Computed values

- monoclinic hafnium oxide (P21/c), Si atom occupying a Hf lattice site paired with a Ta atom occupying a Hf lattice site, charge +1, C1 symmetry: PBEsol at r2SCAN's lattice mean distance from Si to 3 O neighbours (for the defect's Si) 1.680 Å
- IGZO (InGaZnO4) (P2/m), N atom occupying an O lattice site paired with a Si atom occupying a Ga lattice site, Ga and Zn ordered in rows, charge +1, C1 symmetry: HSE06 at r2SCAN's lattice mean distance from Si to 3 O neighbours (for the defect's Si) 1.666 Å, bond length N-Si (at the defect) 1.760 Å